Within DD-r2SCAN, a pair made of a hydrogen interstitial defect and a zinc vacancy in InGaZnO$_4$ (indium gallium zinc oxide) [P2/m, monoclinic] (cation-ordered structure, total magnetic moment 1 μB for q = +2 and 0 μB for q = +1) (remark: the carrier changes its orbital on the way; from an extrapolated curve; such barriers missed their lab check, and real ones can be far lower) is found to have a classical capture barrier from the configuration-coordinate curves (hole capture at charge +1) of 0.00 eV.
The reaction O-H* + Ru(EtCp)2 → O-Ru(EtCp)* + EtCpH (Ru(EtCp)2 = bis(ethylcyclopentadienyl)ruthenium) at a full inhibitor layer of (diethylamino)trimethylsilane (bound by SiMe3(NEt2) + H* → SiC3H9* + C4H11N; 2.8 per nm²) on a-SiO$_2$ (4.1 OH/nm²) (surface cell area 1.45 nm², p = 10 Pa) was studied in transition-state theory on ωB97M-V//r2SCAN+rVV10 (remark: not checked against measurements; from a constrained structure, not a true saddle; one patch of a glass that a learned potential made; the slab has a lower form; with estimated vibrations), where its log10 of the rate constant of the reaction from the adsorbed state in s⁻¹ (250 °C) equals -45.0.